Computed values

compound & space group & system & theory & remark & result \\
\hline
TaNbSe$_{5}$ & Cm & +1.5% [001] uniaxial strain & HSE06@PBE & - & calculated band gap 0.99 eV \\
BaSrNbZrO$_{6}$ & Pmmm & - & SevenNet-0 (machine-learned potential) & without LO-TO splitting & highest zone-center phonon frequency 645 cm-1 \\